Simulation summary

Pb(HF)(AsF6)2 (space group P2_1/c)
functional: r2SCAN
volume: 15.3 Å3/atom